First-principles data

Within r2SCAN, GdBO3 in P-1 is found to have a ΔEf of -3.3 eV/atom.
Within PBE, orthorhombic Li2HgCdO2BrCl in Pmma is found to have a ΔEf of -1.2 eV/atom.
Within r2SCAN, cubic BaSeS in P2_13 is found to have a ΔEf of -1.5 eV/atom.
Within PBE, tetragonal BaCo2Ru2B4 in P-4 is found to have a ΔEf of -0.2 eV/atom.
Within r²SCAN+rVV10, HfBe12 in I4/mmm is found to have a ΔEf of -0.2 eV/atom.
Li3SbO3 in R-3 was studied in r2SCAN, where its ΔEf equals -1.9 eV/atom.
Within HSE06, tetragonal Na2SrSbH in P4/mbm is found to have a ΔEf of -0.6 eV/atom.
trigonal Na5Y2Te4Cl3 in P3m1 was studied in r2SCAN, where its ΔEf equals -1.8 eV/atom.